First-principles data

compound, symmetry, functional, result
NiEuGeSi, Cmcm, r²SCAN, volume 17.8 Å³/atom
Sn4AuSb, Cmcm, r²SCAN, width of hyperbolic range 0.00 eV; mean interband ε2 from 800 to 2500 nm 81
Ir2CoGa, P4/mmm, r²SCAN, unscreened plasma energy of free electrons 4.72 eV; least unscreened plasma energy over polarisations 4.17 eV; lowest plasmon 20.99 eV; sunlight absorbed by an opaque piece 44 %; daylight through a 10 nm film 17 %; width of hyperbolic range 0.00 eV
Rb2Se5, P212121, r²SCAN+rVV10 shifted to the HSE06 gap, refractive index at 589 nm (along a) 2.96; refractive index at 589 nm (along b) 3.11; refractive index at 589 nm (along c) 2.97
SrMo2O12As2, P21/c, r²SCAN, hole mass (at 6° from the normal to the bc plane) 6.8 m_e; hole mass (along b) 10 m_e; hole mass (at 6° from c) 19 m_e
GaAuBa2P, P21/m, r²SCAN+rVV10, mean interband ε2 from 800 to 2500 nm 13
MgAu10, C2/m, r²SCAN, reflectance (450 nm) 42 %; reflectance (550 nm) 68 %; reflectance (633 nm) 88 %; reflectance (650 nm) 89 %
Zn2Ca2Sr, Cmmm, r²SCAN, mean Bader basin volume (Sr) 32.2 Å³; mean Bader basin volume (Ca) 22.6 Å³; mean Bader basin volume (Zn) 37.4 Å³
V3Zn2O8, P1, r²SCAN+U, mean Bader basin volume (Zn) 10.6 Å³; mean Bader basin volume (V) 6.9 Å³; mean Bader basin volume (O) 12.4 Å³
MoUB4, Cmmm, r²SCAN, states at Fermi level with spin-orbit coupling 0.49 per eV per atom
ZnCuSr2O2Se2, P3m1, r²SCAN, field gradient Vzz (Cu) -1.71 ×10²¹ V/m²; field gradient's asymmetry (Cu) 0.00; quadrupole coupling size (Cu) 9.10 MHz; highest NQR line (Cu) 4.55 MHz; field gradient Vzz (Zn) -6.84 ×10²¹ V/m²; field gradient's asymmetry (Zn) 0.00
Rh2CoTe4, C2/m, r²SCAN, states at Fermi level with spin-orbit coupling 0.26 per eV per atom
Pt3TeO8, P63mc, HSE06, calculated band gap 1.33 eV
Sn3Ru4Ti, I4/mmm, r²SCAN, interband ε2 (3 eV) 25; interband ε2 (5 eV) 11
Tl2S, P31m, r²SCAN+rVV10, electron density of states mass 2.3 m_e; effective density of conduction states at 300 K 8.5e+19 per cm³; distance to the next conduction band 0.44 eV; hole mass 0.66 m_e; hole density of states mass 2.1 m_e; effective density of valence states at 300 K 7.5e+19 per cm³
AlRu5Y2Si2, P4/mbm, r²SCAN, mean interband ε2 from 800 to 2500 nm 21